Calculated properties

formula & space group & theory & heat of formation [eV per atom] \\
\hline
KLiBe$_2$P$_2$ & P-3m1 & PBEsol & -0.49 \\
AgAuCdGeTe4 & I-4 & PBEsol & -0.09 \\